Task: estimate the PBEsol result for Al2B4AsP5 (Cm, No. 8) (remark: doubtful: it relaxed to a cell whose proportions differ from the given one's by over 8%).
Answer: ΔH_mix relative to AlB2As3 (P3m1) and AlB2P3 (P3m1) 0.697 meV per atom

Q: What does MS-PBEl give for Al2B4As3P3 (Cm, No. 8) (remark: doubtful: it includes the strain energy of another functional's geometry)?
A: The ΔH_mix relative to AlB2As3 (P3m1) and AlB2P3 (P3m1) is 8.495 meV per atom.